Simulation summary

r2SCAN run on L12 CrPt3 (space group Pm-3m), +1.5% biaxial strain in the (001) plane, other dimensions held finished: average nearest-neighbour interatomic distance = 2.776 angstrom, shortest Cr–neighbor distance in the first coordination shell = 2.776 angstrom, maximum first-shell Cr–neighbour separation r_max = 2.796 angstrom
MS-PBEl run on tetragonal aluminium arsenate (space group I-4, No. 82), +3% (001) biaxial strain, out-of-plane dimension fixed finished: energy difference ΔE with respect to the unstrained lattice = 3.572 meV per atom, average in-plane normal stress (+ tensile, − compressive) = 1.396 GPa